First-principles data

We ran PBEsol on NiIn in P6_3/mmc and found that its calculated band-gap energy is 0.0 eV.

When MgTi2B6 in P6/mmm (constrained to the MgSc2B6 lattice) is calculated with r2SCAN, the calculated band-gap energy is 0.0 eV.

When 2H-MoTe2 (shear strain of +1.2% between the [11-20] and [0001] directions) is calculated with SCAN, the calculated band-gap energy is 0.9 eV. When unstrained MoTe2 (2H, P63/mmc) is measured, the band gap is 1.0 eV (bulk, indirect).

We ran PBEsol on Sr4Cu2N in I4/mmm and found that its calculated band-gap energy is 0.0 eV.

When SrCaO2 in R-3m (biaxially strained by -3% in the (11-20) plane) is calculated with r2SCAN, the calculated band-gap energy is 3.7 eV.

When NbFeNiGa in I-4m2 is calculated with HSE06, the calculated band-gap energy is 0.0 eV.

We ran BEEF-vdW on LuCuAl in P63/mmc and found that its calculated band-gap energy is 0.0 eV.

We ran HSE06 on YMoN3 in Ama2 ((010) biaxial strain, ε∥ = +1.5%, ε⊥ = 0) and found that its calculated band-gap energy is 2.0 eV.

We ran PBEsol on SrAg2S2 in P-3m1 and found that its calculated band-gap energy is 0.7 eV.

We ran DD-RSH-CAM on RbICl2 in P6_3/mmc (constrained to the KICl2 lattice) and found that its calculated band-gap energy is 5.5 eV.

When TeS2 in R-3m (uniaxial [11-20] strain of +3.6%) is calculated with HSE06+D3, the calculated band-gap energy is 0.4 eV.

We ran rMS-RPBEl on PtSi2 in Fm-3m and found that its calculated band-gap energy is 0.0 eV.

When MgZrIrAl in F-43m (constrained to the MgZrIrIn lattice) is calculated with HSEsol, the calculated band-gap energy is 1.2 eV.

When YSc2InN4 in Pmm2 (biaxially strained by +1% in the (010) plane) is calculated with SCAN0, the calculated band-gap energy is 2.8 eV.

When Sb2O2Se in I4/mmm is calculated with N12 (remark: doubtful: the gap is so narrow that the bands may be crossed or inverted), the calculated band-gap energy is 0.1 eV.

When Mg2VI6 in P-31m is calculated with rVV10, the calculated band-gap energy is 1.4 eV.

We ran PBEsol on FeMo5Ge2 in P-4m2 and found that its calculated band-gap energy is 0.0 eV.

When TiPdAg2 in Pmmn is calculated with PBEsol, the calculated band-gap energy is 0.0 eV.

When InGaSb2 in P3m1 is calculated with PBEsol0, the calculated band-gap energy is 0.7 eV. Experiment gives Ga0.5In0.5Sb (alloy, F-43m) a band gap of 0.43 eV.

We ran CAM-B3LYP on RbLiO2 in P6_3/mmc and found that its calculated band-gap energy is 6.5 eV.

When Rb3AgMg4Sb4 in I4mm is calculated with revTPSS (remark: doubtful: the gap is so narrow that the bands may be crossed or inverted), the calculated band-gap energy is 0.1 eV.

We ran HSE12s on MnCo2Bi in Immm and found that its calculated band-gap energy is 0.0 eV.

We ran HSE06+D3 on Be2F3I in Cm and found that its calculated band-gap energy is 6.1 eV.

We ran LDA on BaPdHgGa in R3m and found that its calculated band-gap energy is 0.0 eV.

We ran rSCAN on KBSiS4 in I-4 and found that its calculated band-gap energy is 3.9 eV.

We ran AM05 on CePdP in P6_3/mmc and found that its calculated band-gap energy is 0.0 eV.

We ran HSE06 on MgHfIrIn in F-43m and found that its calculated band-gap energy is 0.0 eV.

We ran HSE12s on half-Heusler NbIrSn and found that its calculated band-gap energy is 1.3 eV.

When Au2CaSnS3Te in Cm is calculated with HSE06, the calculated band-gap energy is 1.6 eV.

We ran PBEsol on YPd2AlGa2 in P-3m1 and found that its calculated band-gap energy is 0.0 eV.

When Ca2Al4Se3S5 in P1 is calculated with HISS, the calculated band-gap energy is 5.0 eV.

When Sn3Si5GeC3 in Cm (biaxially strained by +3% in the (001) plane) is calculated with vdW-DF2, the calculated band-gap energy is 0.0 eV.